Simulation summary

| formula | space group | theory | remark | result |
|---|---|---|---|---|
| C6H6BrNO2 | P21/c | r2SCAN+rVV10 | - | electron density-of-states effective mass 7.7 m₀; effective conduction band density of states (300 K) 5.4e+20 cm^-3; energy difference between the first and second conduction bands 0.00 eV; hole mass 33 m₀; hole DOS mass m$_{dh}$ 22 m₀; effective density of states at the valence band edge at room temperature 2.5e+21 cm^-3 |
| AgS$_3$Br | P$\bar{1}$ | HSE06 hybrid DFT | - | calculated band-gap energy 2.4 eV |
| LaBi2O4At | P4/mmm | r2SCAN meta-GGA | - | average volume per atom 20 Å³/atom |
| Ni$_4$As$_3$Se$_5$ | R3 | r2SCAN meta-GGA | - | shortest Ni–As distance 2.41 Å; nearest-neighbour Se–Se distance 2.42 Å; shortest As–Se distance 2.44 Å |
| Fe$_2$Sc$_2$C$_3$ | C2/m | r2SCAN meta-GGA | - | DOS at E$_F$ 0.33 per eV per atom |
| NbLiKBr$_6$ | C2/c | r2SCAN+rVV10 | - | electron effective mass along b 4.2 m₀; a-axis electron effective mass 4.8 m₀; electron effective mass along c 36 m₀ |
| YSiS$_3$ | P2$_1$/c | r2SCAN meta-GGA | - | valence-band hole effective mass at an angle of 23° to the reciprocal axis a* 0.72 m₀; hole mass 3° off [10$\bar{1}$] 1.1 m₀; m$_h$* (∥ b) 3.6 m₀ |
| PtMnLi$_3$O$_6$ | C2 | r2SCAN meta-GGA | - | calculated band-gap energy 0.1 eV |
| NbCoSr$_3$O$_7$ | I4$_1$cd | r2SCAN+U | - | average Bader volume of Sr 16.5 Å³; average Bader volume of Co 7.7 Å³; average Bader volume of Nb 8.8 Å³; average Bader volume of O 13.7 Å³ |
| Y$_4$SiTe$_2$Se | P2/m | r2SCAN+rVV10 | metallic, and in good metals electrons carry most of the heat | Pugh ratio (K/G) 1.59; v$_l$ 4.83 km s⁻¹; transverse elastic wave velocity v$_t$ 2.82 km s⁻¹; v$_m$ 3.13 km s⁻¹; θ$_D$ 312 K; κ$_{min}$ 0.65 W/m·K |
| TiY$_2$Li$_3$S$_6$ | C2/m | r2SCAN meta-GGA | - | calculated min. direct gap 0.51 eV |
| TaFe$_2$Ge | Fm$\bar{3}$m | r2SCAN meta-GGA | - | average Fe Bader charge -0.30 e; average Ta Bader charge 1.00 e; average Ge Bader charge -0.40 e |
| Fe$_3$CrSn$_2$P$_6$O$_{24}$ | R3 | r2SCAN+U | - | Pugh ratio (K/G) 2.25; v$_l$ 6.84 km s⁻¹; transverse elastic wave velocity v$_t$ 3.61 km s⁻¹; v$_m$ 4.04 km s⁻¹; θ$_D$ 516 K; κ$_{min}$ 1.4 W/m·K |
| PbCsPSe$_4$ | Pnma | r2SCAN+rVV10 | - | electron density-of-states effective mass 1.6 m₀; effective conduction band density of states (300 K) 5e+19 cm^-3; energy difference between the first and second conduction bands 0.00 eV; hole mass 2.5 m₀; hole DOS mass m$_{dh}$ 6.7 m₀; effective density of states at the valence band edge at room temperature 4.3e+20 cm^-3 |
| LaRb$_5$O$_4$ | Pmmn | r2SCAN+rVV10 | - | principal EFG component V$_{zz}$ at the La site 6.73 ×10²¹ V/m²; lanthanum electric field gradient (EFG) asymmetry parameter 0.42; absolute value of eQV_zz/h at the lanthanum nucleus 33.5 MHz; highest-frequency La NQR line 7.05 MHz |
| PuBaF$_5$ | P4/mmm | r2SCAN+U | - | absolute local spin moment on Pu including SOC 4.32 μB |
| K$_2$FrBr$_3$ | P$\bar{3}$m1 | r2SCAN+rVV10 | - | calculated min. direct gap 4.56 eV; calculated electronic band gap E$_g$ with SOC included 4.40 eV; calculated direct band gap with SOC 4.40 eV |
| Nb2PdSe4S2 | C2/m | r2SCAN+rVV10 | - | average volume per atom 21 Å³/atom |
| VTe$_4$ | P4/mcc | r2SCAN+rVV10 | - | principal EFG component V$_{zz}$ at the V site -3.16 ×10²¹ V/m²; vanadium electric field gradient (EFG) asymmetry parameter 0.00; absolute value of eQV_zz/h at the vanadium nucleus 3.97 MHz; highest-frequency V NQR line 0.850 MHz; principal EFG component V$_{zz}$ at the Te site 42.9 ×10²¹ V/m²; tellurium electric field gradient (EFG) asymmetry parameter 0.47 |
| Pu$_2$K$_3$SbTe$_6$ | C2/m | r2SCAN+rVV10 shifted to the HSE06 gap | - | index of refraction at 589 nm for light polarized perpendicular to the ab-plane 2.61; a-axis refractive index at 589 nm 3.02; refractive index along the b axis at 589 nm 3.15 |
| Ni$_2$Zr$_2$Si | C2/c | r2SCAN meta-GGA | - | formation enthalpy -0.7 eV per atom |
| Y5AsSe4 | Immm | r2SCAN meta-GGA | - | Se 4p-band center vs. E$_F$ (occupied states) -5.26 eV |
| MnGe2F6 | C2/c | r2SCAN+U+rVV10 | - | mean Mn spin magnetic moment including the spin polarization it induces 5 μB |
| BaYAgSe2S | Cmcm | r2SCAN+rVV10 | - | energy separation between the two highest valence bands 0.05 eV |
| Ti$_2$FrBr$_7$ | P2$_1$/m | r2SCAN+U+rVV10 | - | average Fr Bader charge 0.88 e; average Ti Bader charge 1.79 e; average Br Bader charge -0.64 e |
| NiCeNaS$_3$ | Cmcm | r2SCAN meta-GGA | - | calculated band-gap energy 0.0 eV |
| ordered Ba$_{0.8}$Sr$_{0.2}$Te | R$\bar{3}$m | r2SCAN+rVV10 | - | electron density-of-states effective mass 0.97 m₀; effective conduction band density of states (300 K) 2.4e+19 cm^-3; energy difference between the first and second conduction bands 0.38 eV; hole mass 0.73 m₀; hole DOS mass m$_{dh}$ 1.2 m₀; effective density of states at the valence band edge at room temperature 3.2e+19 cm^-3 |
| BaLaMn2O6 | P4/mmm | r2SCAN meta-GGA | - | mean Mn spin magnetic moment including the spin polarization it induces 3.49 μB |
| Pu$_3$SrCs$_2$O$_{12}$ | P$\bar{1}$ | r2SCAN+U | - | average volume per atom 17 Å³/atom |
| Pb$_2$IBrF$_2$ | P4mm | r2SCAN+rVV10 | - | basal-plane hole effective mass 1.1 m₀; hole effective mass along the c axis 0.99 m₀ |
| Nb$_2$AgSe$_4$ | P3m1 | r2SCAN+rVV10 | - | reflectivity at 450 nm 42 %; reflectivity at 550 nm 40 %; reflectivity at 633 nm 34 %; reflectivity at 650 nm 33 % |
| Sm-type Ho | - | r2SCAN meta-GGA | - | real dielectric function ε$_1$(633 nm) -2.1; imaginary part of the dielectric function at 633 nm 20 |